1. YTe in P63/mmc: HSE06 sizes of the largest moments within atomic spheres (Y) 0.24 μB
2. Pd12In3Bi in No. 123: r2SCAN states at the Fermi level per eV per atom of its element (Pd 4d) 0.62, states at the Fermi level per eV per atom of its element (In 5s) 0.17, states at the Fermi level per eV per atom of its element (In 5p) 0.16, states at the Fermi level per eV per atom of its element (Bi 6s) 0.024, states at the Fermi level per eV per atom of its element (Bi 6p) 0.24
3. Gd4Hf3O12 in No. 2: r2SCAN bulk modulus 171 GPa
4. KSO2Cl in No. 4: r2SCAN calculated least direct gap 3.54 eV
5. RbKMoSe4 in P21/m: r²SCAN+rVV10 electron mass (along b) 0.77 m_e, electron mass (at 6° from the normal to the ab plane) 4.3 m_e, electron mass (at 6° from a) 6.1 m_e
6. YCoNi2Ga4 in R-3m: r2SCAN net magnetic moment 0.00 μB per atom
7. CaAgAu4In2 in No. 166: r2SCAN electrons per atom (filled shells, Ag 4d) 9.9, band centre from the Fermi level (filled shells, Ag 4d) -4.67 eV, electrons per atom (filled shells, Au 5d) 9.7, band centre from the Fermi level (filled shells, Au 5d) -4.59 eV, electrons per atom (filled shells, In 5s) 1.5, band centre from the Fermi level (filled shells, In 5s) -5.70 eV
8. Bi2CrPaO6 in No. 1: HSE06 calculated band gap 2.07 eV
9. Ag2Zn2F7 in No. 2: r²SCAN shifted to the HSE06 gap refractive index at long wavelengths 2.21, electronic permittivity 4.88, refractive index at 589 nm 1.47, birefringence at long wavelengths 1.369, birefringence at 589 nm 0.610, onset of direct absorption at 1 per μm 0.90 eV
10. NdNi4Si in Cmmm: r2SCAN bulk modulus 159 GPa
11. Sr2GaSi3 in No. 25: r2SCAN plasma frequency 4.25 eV, rms Fermi velocity 6.41 ×10⁵ m/s, resistivity times mean free path 18.6 ×10⁻¹⁶ Ω m², lowest plasma frequency 2.82 eV, highest plasma frequency 5.46 eV, resistivity times mean free path along best axis 12.2 ×10⁻¹⁶ Ω m²
12. KNa2NiO2 in No. 14: r2SCAN formation energy -1.21 eV per atom
13. Ba5YS6 in C2/m: r²SCAN+rVV10 elastic constant (C46) 14.7 GPa
14. ZrRh2 in No. 62: r2SCAN states at the Fermi level per eV per atom of its element (Zr 4d) 0.17, states at the Fermi level per eV per atom of its element (Rh 4d) 0.63
15. UCo2Ge2 in C2/m: r2SCAN elastic constant (C44) 63.3 GPa, elastic constant (C55) 66.7 GPa, elastic constant (C66) 72.0 GPa, elastic constant (C15) 3.9 GPa, elastic constant (C25) -5.6 GPa, elastic constant (C35) -1.3 GPa
16. CaPd5Ga2 in No. 71: r2SCAN mean interband ε2 from 800 to 2500 nm 30
17. PdPtSe4 in No. 12: r²SCAN+rVV10 plasma frequency 3.01 eV, rms Fermi velocity 4.65 ×10⁵ m/s, resistivity times mean free path 27.1 ×10⁻¹⁶ Ω m², lowest plasma frequency 2.73 eV, highest plasma frequency 3.24 eV, resistivity times mean free path along best axis 24.0 ×10⁻¹⁶ Ω m²
18. Rb2LiAlSb2 in Ibam: r²SCAN+rVV10 energy above hull 0.0 meV/atom, cohesive energy 2.75 eV/atom, density 3.91 g/cm³, formation energy with spin-orbit coupling -0.648 eV/atom
19. KAgPuBr5 in No. 15: r²SCAN+rVV10 electron mass (along c) 6.3 m_e
20. La6PtIn2 in No. 189: r2SCAN log moment slope with log volume 2.67, hydrostatic bulk modulus 37.5 GPa
21. Mg6CuSi in No. 38: r2SCAN mean Bader basin volume (Mg) 11.9 Å³, mean Bader basin volume (Cu) 40.3 Å³, mean Bader basin volume (Si) 44.2 Å³
22. KNpN2 in No. 12: r2SCAN mean electron effective mass 5.00 electron masses
23. SrMg2H6 in No. 123: r2SCAN mean electron effective mass 0.49 electron masses
24. Na4BiNp3S8 in R-3m: r2SCAN volume 24.1 Å³ per atom
25. LaY5Se6 in No. 12: r2SCAN resistivity times mean free path along worst axis 13.6 ×10⁻¹⁶ Ω m²
26. ScSbO4 in No. 65: r2SCAN elastic constant (C44) 80.4 GPa, elastic constant (C55) 135 GPa, elastic constant (C66) 39.7 GPa
27. TaCuSi in No. 74: r2SCAN nearest neighbours (Cu–Cu) 2.39 Å, nearest neighbours (Cu–Si) 2.41 Å, nearest neighbours (Ta–Si) 2.80 Å
28. Cu2GaSbS4 in No. 31: r²SCAN + SOC valence spin splitting 0.00 meV, conduction spin splitting 7 meV
29. Ca3Fe4P4 in I-43m: HSE06 calculated least direct gap 1.15 eV
30. Ca2Ni2Al3 in C2/m: r2SCAN elastic constant (C46) 3.2 GPa
31. Cs3LiCe2Te6 in No. 12: r²SCAN+rVV10 mean Bader basin volume (Cs) 40.5 Å³, mean Bader basin volume (Li) 4.8 Å³, mean Bader basin volume (Ce) 21.5 Å³, mean Bader basin volume (Te) 51.1 Å³
32. SrNb2S4 in Pbcm: r2SCAN shear modulus 44.7 GPa, Young's modulus 114 GPa, Poisson ratio 0.27, density 4.50 g/cm³, hydrostatic bulk modulus 83.0 GPa, universal anisotropy index 0.59